DFT results

| Crystal | Symmetry | Theory | Surface energy [J m-2] |
|---|---|---|---|
| Fe3Ge(112) slab | No. 139 | r2SCAN+rVV10 | 1.9 |